Computed values

crystal & space group & method & Bader partial charge averaged over Sr sites [e] & Bader partial charge averaged over Mn sites [e] & Bader partial charge averaged over Zr sites [e] & Bader partial charge averaged over O sites [e] \\
\hline
Sr$_2$MnZrO$_6$ & Fm$\bar{3}$m & r2SCAN+U & 1.63 & 2.05 & 2.60 & -1.32 \\